{"formula": "(100) Al5Cu3 surface", "sg": "#12", "case": "4.6-Å-thick slab", "xc": "EAM (force field)", "surface energy [J/m2]": 1.20}
{"formula": "(10-10) As2RhSc6 surface", "sg": "#189", "case": "19.0-Å-thick slab", "xc": "r²SCAN+SOC", "remark": "doubtful: it includes the strain energy of another functional's geometry", "surface energy [J/m2]": 0.91}
{"formula": "NbRhAu", "sg": "I4mm", "case": "(110) surface, 11.9 Å film", "xc": "DFT-PBEsol", "surface energy [J/m2]": 1.74}
{"formula": "(100) C49 Si2Zr surface", "case": "7.3-Å-thick slab", "xc": "DFT-PBEsol", "surface energy [J/m2]": 2.16}
{"formula": "(11-20) CuPt3 surface", "sg": "#166", "case": "6.8-Å-thick slab", "xc": "DFT-r2SCAN", "surface energy [J/m2]": 2.10}
{"formula": "Au4In3Sb3", "sg": "P3m1", "case": "(11-20) surface, 4.6 Å film", "xc": "MACE-MPA-0 (machine-learned potential)", "surface energy [J/m2]": 0.38}
{"formula": "Pd2AuAgSn4", "sg": "P-3m1", "case": "(10-10) surface, 10.8 Å film", "xc": "DFT-HSE06", "remark": "doubtful: it includes the strain energy of another functional's geometry", "surface energy [J/m2]": 0.83}
{"formula": "V3PdCu", "sg": "I4mm", "case": "(110) surface, 6.4 Å film", "xc": "r²SCAN+SOC", "surface energy [J/m2]": 2.32}
{"formula": "VMo4", "sg": "C2/m", "case": "(100) surface, 6.3 Å film", "xc": "WC", "remark": "doubtful: it includes the strain energy of another functional's geometry", "surface energy [J/m2]": 3.25}
{"formula": "(001) tetragonal C2Y surface", "case": "6.1-Å-thick slab", "xc": "DFT-r2SCAN", "surface energy [J/m2]": 1.11}
{"formula": "Ce3Rh2", "sg": "R-3", "case": "(0001) surface, 10.6 Å film", "xc": "DFT-r2SCAN", "remark": "doubtful: it includes the strain energy of another functional's geometry", "surface energy [J/m2]": 0.92}
{"formula": "(100) CrFe2Pd8 surface", "sg": "#12", "case": "13.2-Å-thick slab", "xc": "r²SCAN+rVV10", "remark": "not the ground state; doubtful: it includes the strain energy of another functional's geometry", "surface energy [J/m2]": 2.23}
{"formula": "(010) Cu2HfS3 surface", "sg": "#11", "case": "3.6-Å-thick slab", "xc": "SevenNet-l3i5 (machine-learned potential)", "surface energy [J/m2]": 0.25}
{"formula": "(100) AgAlS2 surface", "sg": "#33", "case": "9.9-Å-thick slab", "xc": "DFT (LDA)", "remark": "doubtful: it includes the strain energy of another functional's geometry", "surface energy [J/m2]": 0.59}
{"formula": "(11-20) Al2C2MnMo3 surface", "sg": "#156", "case": "7.4-Å-thick slab", "xc": "PET-OMat-S (machine-learned potential)", "surface energy [J/m2]": 2.35}
{"formula": "(010) CoHf2Sn surface", "sg": "#11", "case": "3.6-Å-thick slab", "xc": "SevenNet-0 (machine-learned potential)", "surface energy [J/m2]": 1.58}
{"formula": "Ti2Pt2GaSb", "sg": "I-42d", "case": "(110) surface, 6.4 Å film", "xc": "WC", "remark": "doubtful: it includes the strain energy of another functional's geometry", "surface energy [J/m2]": 1.90}
{"formula": "Zr2NbAg", "sg": "P4/mmm", "case": "(110) surface, 7.2 Å film", "xc": "DFT-PBEsol", "surface energy [J/m2]": 1.84}
{"formula": "Mg3IrCu", "sg": "Cmcm", "case": "(010) surface, 16.4 Å film", "xc": "PET-OMat-S (machine-learned potential)", "surface energy [J/m2]": 0.52}
{"formula": "(10-10) Al5NiSc3 surface", "sg": "#189", "case": "11.6-Å-thick slab", "xc": "DFT-r2SCAN", "surface energy [J/m2]": 1.60}
{"formula": "Ta5W4Zn", "sg": "P4/mmm", "case": "(101) surface, 6.3 Å film", "xc": "SevenNet-l3i5 (machine-learned potential)", "surface energy [J/m2]": 3.17}
{"formula": "Ag7Cu", "sg": "P4/mmm", "case": "(110) surface, 4.0 Å film", "xc": "DFT-PBEsol", "surface energy [J/m2]": 1.18}
{"formula": "(100) GaIn2Mg5 surface", "sg": "#139", "case": "4.5-Å-thick slab", "xc": "DFT-HSE06", "remark": "doubtful: it includes the strain energy of another functional's geometry", "surface energy [J/m2]": 0.63}
{"formula": "(010) ordered Cs0.5K0.5C surface", "sg": "#62", "case": "5.9-Å-thick slab", "xc": "r²SCAN+SOC", "remark": "doubtful: it includes the strain energy of another functional's geometry", "surface energy [J/m2]": 0.25}
{"formula": "(11-20) CoFe5 surface", "sg": "#164", "case": "4.0-Å-thick slab", "xc": "DFT-HSE06", "remark": "doubtful: it includes the strain energy of another functional's geometry", "surface energy [J/m2]": 2.30}
{"formula": "(100) Cs4O4Rh surface", "sg": "#87", "case": "4.3-Å-thick slab", "xc": "WC", "remark": "not the ground state; doubtful: it includes the strain energy of another functional's geometry", "surface energy [J/m2]": 0.40}
{"formula": "(110) PtTi4Zn surface", "sg": "#123", "case": "8.8-Å-thick slab", "xc": "r²SCAN+SOC", "surface energy [J/m2]": 2.05}
{"formula": "(100) C6TiZr5 surface", "sg": "#12", "case": "13.8-Å-thick slab", "xc": "DFT-r2SCAN", "surface energy [J/m2]": 1.62}
{"formula": "(001) AgCaSr surface", "sg": "#12", "case": "21.7-Å-thick slab", "xc": "DFT-PBEsol", "surface energy [J/m2]": 0.58}
{"formula": "Zr2Sn", "sg": "P4/nmm", "case": "(100) surface, 8.1 Å film", "xc": "DFT-r2SCAN", "surface energy [J/m2]": 1.77}
{"formula": "(110) BiIn2Te surface", "sg": "#63", "case": "9.1-Å-thick slab", "xc": "DFT-HSE06", "remark": "doubtful: it includes the strain energy of another functional's geometry", "surface energy [J/m2]": 0.21}
{"formula": "(11-20) Cr2NRh surface", "sg": "#160", "case": "8.0-Å-thick slab", "xc": "SCAN+rVV10", "remark": "doubtful: it includes the strain energy of another functional's geometry", "surface energy [J/m2]": 2.89}